r2SCAN on r2SCAN+rVV10 geometries gives a Zr atom (bonded to 4 N, and to 2 Si of the surface) of intact adsorbed Zr(NEtMe)4 on bare Si(100), with buckled dimers (p(2×2)) (coverage 0.42 per nm²) (remark: partly dissociated, with a bond stretched by over 18%) a Bader effective charge of zirconium in the ground state of 2.25 e.

r2SCAN meta-GGA gives cleavage through a sheet of Zr on Cu sites in the (100) plane of Cu [Fm-3m] (3.92 Zr per nm² or 1 per 4 primitive cells of the plane, neutral cell, cut between atomic planes 1.79 Å apart, with Zr in the crystal before cleaving) a QTAIM atomic charge q(Zr) of 1.45 e, a minimum Zr-Cu distance of 2.527 Å and an out-of-plane expansion at the sheet of 0.38 Å.

r2SCAN on r2SCAN+rVV10 geometries predicts that a surface Zr atom (bonded to 7 O, and to F of the adsorbate; 1.2 Å below the adsorbate-free surface's top heavy atom) beside intact adsorbed hexafluorobutadiene on hydroxylated monoclinic ZrO2(-111) surface (4.5 bridging OH/nm²) (coverage 0.75 per nm²) has a Bader effective charge of zirconium in the ground state of 2.69 e and a QTAIM charge of Zr in the presence of the core hole, including the hole's charge of 2.73 e.

r2SCAN meta-GGA gives Zr on Al's site in Al3Sc [Pm-3m] a QTAIM atomic charge q(Zr) of 0.49 e, a μ(Zr) of 0 Bohr magnetons, a relaxation volume of 13.7 Å3, a minimum Zr-Al distance of 2.88 Å and a minimum Zr-Sc distance of 2.98 Å.

r2SCAN meta-GGA gives Zr_Hf-Sn_Hf in monoclinic hafnium oxide (charge -2, atom: Zr with 7 O at 1.98 to 2.28 Å, part of the defect) a ground-state partial charge on zirconium from Bader analysis of 2.62 e.

r2SCAN meta-GGA gives H_i-Zr_Sc in cubic scandium oxide [Ia-3, cubic] (charge 0, on the Sc site with 6 O at 2.08 to 2.16 Å, atom: Zr with 1 H at 2.03 Å and 6 O at 2.07 to 2.22 Å, part of the defect) a ground-state partial charge on zirconium from Bader analysis of 2.57 e.

r2SCAN meta-GGA predicts that Zr_i in amorphous Ta50N32O18 (relaxed from the largest voids, mean over sites) (remark: a learned potential made the glass) has a QB(Zr) at the TS of the lowest-Ea hop of 2.25 e, a volume of the Bader basin of Zr at the easiest hop's saddle of 12.3 Å3, a magnetic moment of Zr at the saddle point of the lowest-barrier hop of 0 Bohr magnetons and a nearest-neighbour distance of Zr at the saddle point of the lowest-barrier hop of 2.02 Å.

r2SCAN meta-GGA gives La on Zr's site next to Si on Hf's site in HfZrO4 [Pc] (polar orthorhombic phase, Hf and Zr in alternate (001) planes, charge -1, atom: Zr with 8 O at 2.01 to 2.38 Å, 3.5 Å from the defect) a ground-state partial charge on zirconium from Bader analysis of 2.69 e and a Zr Bader charge variation ΔQ with respect to the perfect lattice of 0.02 e.